Calculated properties

Formula  System  Functional  Remark  net Ru gain per ALD cycle at a substrate temperature of 100 °C [atoms/nm²]
thermal ALD of Ru on Ru(10$\bar{1}$5) using sequential pulses of Ru(acac)3, O$_{2}$ and H$_{2}$  doses: 10 Pa for 2 s then 100 Pa for 10 s then 100 Pa for 10 s, with 5 s purges, acac: acetylacetonate  a mean-field microkinetic model on rev-vdW-DF2 (worse than guessing on published processes)  this model missed its lab check; every site acts as a step edge in the model; the precursor already loosens a ligand as it lands; the model has no sink for the precursor's carbon, so any that stays limits growth; no growth of Ru; that may be false, as this functional puts deposition too far uphill; not yet steady  0.033